Calculated properties

1. amorphous SiO2 with a surface Si-CH3 density of 4.1 nm⁻², Xe atom (no bond to the surface) of reacted XeF2 (split into Xe (with no bond to the surface), CH3F (with CH3 from the slab, with no bond to the surface) and F (on Si)), adsorbed at an areal density of 0.69/nm²: HSE06 ΔSCF on r2SCAN+rVV10 geometries (remark: not checked against measurements; one small patch, and a learned potential made the glass; other products may be lower) Xe 3d5/2 XPS peak shift in binding energy, referenced to Xe with 2 bonded F neighbours in XeF2 vapour -4.70 eV
2. Th-doped Ir Σ5 (310)[001] symmetric tilt grain boundary (fcc), 1 solute atom per 0.94 nm²: r2SCAN (remark: not checked against measurements) E_seg^FS (substitutional site in bulk Ir → most stable site on either fracture surface, negative = bound) -5.41 eV
3. adsorbate-free W(110) surface, ordered monolayer of the phosphonic acid C18H39O3P (R-PO(OH)2 → RPO3* + H2, R = octadecyl), 4.04 molecules/nm², 2 per cell: rev-vdW-DF2 (remark: this kind of calculation missed its lab check; such changes were mostly too negative) ΔΦ -1.73 eV
4. 4H-silicon carbide (No. 186), Ir at an interstitial site, total magnetization (μB): 1 for q = +2, 0 for q = +1, metastable minimum for q = +1: DD-r2SCAN (remark: one charge is never the lowest (negative U)) ΔQ in the one-dimensional configuration coordinate diagram (+2/+1) 3.36 amu^½ Å, largest atomic displacement between the +2 and +1 charge states 0.20 Å
5. IGZO (No. 10), vacancy on the Ga sublattice, ordered cations, spin moment of 0 μB in the -1 charge state and 1 μB in the -2 charge state, with the -1 state in a metastable geometry: HSE06 (remark: one charge is never the lowest (negative U); the same atoms are lower as another defect; a lower electronic state was found) charge-state transition level (-1/-2) referenced to the VBM 0.15 eV, charge-state transition level (-1/-2) under the CBM 2.87 eV
6. amorphous WO3 with an OH density of 4.1 nm⁻², as a model of native W oxide, reaction [C2H3O2]* + MoO2Cl2 → Cl* + [C2H3O2]MoO2Cl at a full inhibitor layer of acetic acid (bound by AcOH + OH* → C2H3O2* + H2O; 3.4 per nm²), 1.46 nm² surface unit cell: rev-vdW-DF2//r2SCAN+rVV10 (remark: not checked against measurements; one patch of a glass that a learned potential made) apparent activation energy relative to the separated reactants 1.39 eV, activation barrier relative to the adsorbed state 2.11 eV, reaction energy before product desorption, relative to the separated reactants -0.09 eV, overall reaction energy, separated reactants to separated products 0.20 eV
7. the reaction Si2H6* → 2 SiH3* on Mo(110) precovered with 7.1 F per nm², 1.12 nm² cell: harmonic transition-state theory on optB88-vdW//rev-vdW-DF2 (remark: the same calculation in rev-vdW-DF2 missed its lab check on clean surfaces' barriers; the layer rearranges into a higher form than its reference, and a lower one may exist; further bonds break past the saddle) log10 of the reactive uptake coefficient at 300 °C, excluding site blocking by the layer 0.0
8. HfO2(001) (monoclinic phase, bare surface), etch step HCl(g) → Cl (on 2 Hf) + H (on 1 O) (HCl splitting its H-Cl bond, starting over Hf and O), surface unit cell of 1.06 nm²: RPBE//r2SCAN+rVV10 (remark: not checked against measurements; the surface is metastable, as it has a lower form) ΔE from the separated reactants to the product -1.38 eV
9. niobium (No. 229), H at an interstitial site, most stable position, H coordination: 4 Nb, H source: H2(g): r2SCAN solution energy without ZPE correction -0.49 eV, solution energy E_sol including zero-point energy -0.39 eV
10. gas-phase reaction Pt(CO)3(PMe3) → Pt(CO)2(PMe3) + CO: a collision-limit estimate on r2SCAN-D4//PBE0-D3(BJ) (remark: not checked against measurements) log10 of an upper bound on the high-pressure rate constant in s⁻¹ at 200 °C 8.9, log10 of an upper bound on the high-pressure rate constant in s⁻¹ at 300 °C 10.6, log10 of an upper bound on the high-pressure rate constant in s⁻¹ at 400 °C 11.8
11. an adatom of N on free-standing monolayer phosphorene: rev-vdW-DF2 (remark: the same atoms are lower as another defect; not checked against measurements) binding energy of the free neutral atom to the sheet (positive if bound) 3.79 eV
12. tetragonal rutile tin dioxide, H at an interstitial site adjacent to a vacancy on the Sn sublattice, charge -2, spin 1/2, about C1 symmetry, nucleus: Sn with 6 O at 1.95 to 2.09 Å, 4.74 Å from the atom with the most spin: HSE06 (remark: the isotropic part lacks core polarization) isotropic ¹¹⁹Sn hyperfine coupling constant A_iso 12.2 MHz, A_dip(¹¹⁹Sn) (A∥ = A_iso + 2A_dip) -0.91 MHz
13. reaction RuCp2* + O* → Ru(cyclo[CCHCHCHCH])(Cp)* + OH* on Ru(10-15): rev-vdW-DF2 (remark: this method puts whole depositions too far uphill) ΔEr (each adsorbed species calculated separately) -0.78 eV
14. adsorbed N(CH3)2 on Al-terminated θ-CuAl2(001): RPBE//rev-vdW-DF2 (remark: the same calculation in rev-vdW-DF2 missed its lab check) reaction energy to form it from the gases CH4, NH3 and H2 1.88 eV
15. diamond cubic silicon (No. 227), Cl at a substitutional site, best-case growth conditions for incorporation, μ_Cl = -1.8 eV and μ_Si = 0 eV with the elemental standard states as zero: r2SCAN with HSE06 band edges (remark: the defect may not keep this charge in a larger cell; not checked against measurements) energy of formation for net charge +3 with the electron chemical potential at the VBM 3.98 eV
16. gas-phase reaction Pd(C5Me5)2 → Pd(C5Me5) + C5Me5: a collision-limit estimate on PBE0-D3(BJ) (remark: not checked against measurements; a ground state's spin is unsure) log10 of an upper bound on the high-pressure rate constant in s⁻¹ at 200 °C -5.5, log10 of an upper bound on the high-pressure rate constant in s⁻¹ at 300 °C -0.7, log10 of an upper bound on the high-pressure rate constant in s⁻¹ at 400 °C 2.7
17. Ni3In2S2 shandite, structure optimized with r2SCAN: r2SCAN + spin-orbit coupling G/A (ballistic) across (0001) 0.266 ×10¹⁵ S/m², G/A (ballistic) across (10-10) 0.409 ×10¹⁵ S/m², G/A (ballistic) across (11-20) 0.417 ×10¹⁵ S/m², G/A (ballistic) across (10-11) 0.404 ×10¹⁵ S/m²
18. the reaction Al(acac)(CH3)* → Al(CH3)* + acac* on Al/Rh-terminated RhAl(110), acac: acetylacetonate: harmonic transition-state theory on RPBE//rev-vdW-DF2 log10 kf(200 °C) in s⁻¹ 7.2, log10 kf(300 °C) in s⁻¹ 8.8, log10 kf(400 °C) in s⁻¹ 9.9, log10 of the site-normalized backward rate constant in s⁻¹ at unit coverages, 300 °C 12.3
19. self-trapped holes (a peroxide at charge +2) in amorphous In-Ga oxide (In:Ga = 2:1), on atoms within a few Å of an O site at the top of the valence band, originally bonded to Ga at 1.94 Å, In at 2.14 Å, In at 2.14 Å: r2SCAN (remark: a learned potential made the glass; not checked against measurements, and a related check on crystals missed; a single hole may be bound too weakly; one site in one model) effective correlation energy U -0.42 eV
20. one Mn atom on free-standing monolayer h-BN with a Stone-Wales defect, at the transition state for passing through: r2SCAN+rVV10 (remark: the atom heals the defect) z (mid-plane of the sheet = 0) 1.89 Å, q_Bader(Mn) 0.53 e, Hirshfeld-partitioned spin magnetization on Mn 5.14 Bohr magnetons, spin moment of the whole cell (N↑ − N↓) 5 Bohr magnetons, shortest Mn-N distance 2.15 Å, shortest Mn-B distance 2.23 Å
21. rhodium (No. 225), Si substituting for Rh at the (111) coherent twin boundary: r2SCAN (remark: not checked against measurements) ΔE_seg (site adjacent to the fault plane, nearest position, negative = segregation favored) -0.057 eV, minimum segregation energy among sites near the fault, negative if attractive -0.073 eV
22. alpha-alumina (No. 167), Al-site Hf, charge -1, atom: O with 3 Al at 1.85 to 1.99 Å and 1 Hf at 2.22 Å, 2.2 Å from the defect: HSE06 ΔSCF on r2SCAN geometries (remark: such values missed their lab check) O 1s XPS chemical shift relative to the defect-free host -0.50 eV
23. tetragonal (P42/nmc) HfO2 with Er on 6.25% of the cation sites and compensating vacancies on 1.56% of the O sites, clamped to the polar phase's (111) plane at -2% biaxial strain, in its own lowest orientation, one quasi-random Hf30Er2O63 cell: r2SCAN+rVV10 (remark: the tetragonal cell is distorted, and is tetragonal only on average) average Born effective charge of Er 3.96 e, average Born effective charge of Hf 5.17 e, average Born effective charge of O -2.59 e
24. Ga-Zn-O in the amorphous phase (Ga:Zn at. ratio 1:2), Ga atom (bonded to 4 O; 3.09 Å from the defect) at interstitial H (charge +1; as a hydroxyl; nearest metals Zn at 2.5 Å, Zn at 2.7 Å, Zn at 2.8 Å, Ga at 2.8 Å and Ga at 3.1 Å): r2SCAN (remark: not checked against measurements; a learned potential made the glass; includes a lasting rearrangement of the glass; without the cell's charged background, about 0.2 eV higher per unit of positive charge; with the core hole its sign may differ) initial-state Ga 1s core-level shift (CLS) from the mean Ga binding energy in the defect-free film -0.34 eV, initial-state Ga 1s core-level binding energy shift relative to the same atom in the defect-free structure 0.13 eV
25. MgAg2Zn (No. 225): r2SCAN + spin-orbit coupling (remark: not checked against measurements) squared Drude plasma energy 79.1 eV²